[HSE06+D3] Mo2SSe2Te (Cm), sheet, 1 layer: computed band gap = 1.92 eV
[PBEsol] Ag2Te2Se (P-1): lattice constant a = 4.308 Å, lattice constant b = 7.665 Å, lattice constant c = 7.670 Å
[PBEsol+D3(BJ)] K2SiAsP (Ima2): formation energy = -0.48 eV/atom
[TM] Cs2SrCdAs2 (P-4m2), Rb substituting for Cs, 1 in 8: substitution energy = 0.11 eV
[LDA] Al2C (P-3m1), Pb substituting for Al, 1 in 18 (remark: doubtful: it includes the strain energy of another functional's geometry): substitution energy = 2.73 eV
[r²SCAN+D4] GaB2P2Sb (P3m1): hole mass (harmonic mean over directions) = 0.230 m_e
[DD-r²SCANH] anticotunnite Li2O, point defect Pd_Li (3-fold site), with 12.5% palladium: computed widest gap near the Fermi level = 3.398 eV, computed gap between filled and empty levels = 3.398 eV, net spin moment of the cell = 1 μB, largest spin moment on one atom = 0.787 μB; vs measured: undoped Li2O (Fm-3m): band gap 8.0 eV (single crystal)
[r²SCAN+D4] LiSbS (010) surface (P21/m), 10.9 Å thin film: work function = 4.33 eV